First-principles data

HfZrTi2Ge2Si6 in C2; LAK (remark: doubtful: it includes the strain energy of another functional's geometry); energy of mixing from HfTiGeSi3 and ZrTiGeSi3 in the C2 structure: 0.177 meV/atom